Simulation summary

formula	symmetry	system	method	remark	specific surface energy [J m-2]
(100)-oriented Ti₃MoC₄ surface	I4/mmm	film 10.7 angstroms in thickness	HSE06	doubtful: it includes the strain energy of another functional's geometry	1.60
(010)-oriented Ca₂Fe₂Ge₂N surface	C2/m	film 3.9 angstroms in thickness	WC	doubtful: it includes the strain energy of another functional's geometry	1.59
(010)-oriented La₆C₂N surface	C2/m	film 3.6 angstroms in thickness	vdW-DF-C09	doubtful: it includes the strain energy of another functional's geometry	1.12
(100)-oriented CaHOF surface	Pmn2₁	film 10.6 angstroms in thickness	HISS	doubtful: it includes the strain energy of another functional's geometry	0.81
(001)-oriented cobalt aluminide surface	P2₁3	film 9.1 angstroms in thickness	LDA	doubtful: it includes the strain energy of another functional's geometry	2.46
(112̄0)-oriented ordered Hf₀.₅Ti₀.₅N surface	R3̄m	film 9.3 angstroms in thickness	r²SCAN+SOC	doubtful: it includes the strain energy of another functional's geometry	2.87
TlGaSe2	I4/mcm	(100) surface, 4.0 Å film	SevenNet-0 (machine-learned potential)	-	0.13
(100)-oriented ordered CdS₀.₄Se₀.₆ surface	C2	film 4.7 angstroms in thickness	r2SCAN	-	0.60